Calculated properties

YMoN3 [Pmc21], (110) surface, 12.1 Å film by DFT (LDA) => CBM depth below vacuum 4.92 eV